Calculated properties

transition-state theory on rev-vdW-DF2//r2SCAN+rVV10 (no better than guessing on published processes) predicts that the initial uptake of trimethylaluminium after the inhibitor acetic acid (100 Pa; a full layer wherever it stays) on bare Ru(0001) versus amorphous Al2O3 with 7.2 OH per nm² (precursor at 10 Pa) (remark: this method missed its lab check on sticking probabilities; first steps on ideal surfaces, not a film's selectivity; one patch of a glass that a learned potential made; the slab has a lower form; this approach missed its lab check on selectivity; uptake on Al2O3 is rough; uptake on Ru(0001) may be too low) has a log10 of the uptake rate on Ru(0001) over that on Al2O3 (150 °C) of -9.4, a log10 of the uptake rate on Ru(0001) over that on Al2O3 (250 °C) of -7.5 and a log10 of the uptake rate on Ru(0001) over that on Al2O3 (350 °C) of -6.2.